Computed values

[r²SCAN] orthorhombic intermetallic WRhPt2 in Pmmn, no. 59: field gradient Vzz (W) = 8.79 ×10²¹ V/m², field gradient's asymmetry (W) = 0.77, field gradient Vzz (Rh) = 5.61 ×10²¹ V/m², field gradient's asymmetry (Rh) = 0.84
[r2SCAN+rVV10] monoclinic C4H10Cl4S2Te in P2_1, no. 4: field gradient Vzz (Te) = -5.86 ×10²¹ V/m², field gradient's asymmetry (Te) = 1